Computed values

[r2SCAN+rVV10] adsorbate-free β-Si3N4(10-10), surface Si atom (bonded to 3 N; 0.1 Å below the adsorbate-free surface's top heavy atom; one of 2 alike) beside reacted SiH4 (split into SiH3 (on N) and H (on Si)), adsorption density 0.76 nm⁻² (remark: other products may be lower): shortest bond length Si-N = 1.63 Å, longest bond length Si-N = 1.67 Å
[BEEF-vdW on rev-vdW-DF2 geometries] adsorbate-free AlN(10-10), ordered monolayer of the phosphonic acid C11H25O4P (R-PO(OH)2 → RPO3H* + H*, R = 11-hydroxyundecyl, H* on a surface anion), grafting density 2.59 molecules/nm², 2 per simulation cell (remark: this kind of calculation missed its lab check; such changes were mostly too negative; protons moved, so the layer isn't quite the equation's product): change in work function on coating (the step in the vacuum level, with no band bending) = 0.81 eV
[DFT (r2SCAN)] amorphous oxide of Ga and Zn in the atomic ratio 1:1, O atom (bonded to 1 Ga and 2 Zn; 3.84 Å from the defect) at interstitial H (charge -1; as H on metal; nearest metals Zn at 1.6 Å, Ga at 1.8 Å, Zn at 2.4 Å, Ga at 3.0 Å and Zn at 3.1 Å) (remark: such values missed their lab check; a learned potential made the glass; usually not the lowest form at this charge; the sign means little, as η is near 1): quadrupole coupling C_Q of ¹⁷O = 3.64 MHz, field-gradient asymmetry η = 0.99
[PBEsol on r2SCAN geometries] Ti (space group P63/mmc), Zn on Ti's site (remark: not checked against measurements): solution energy (against bulk Zn) = -0.31 eV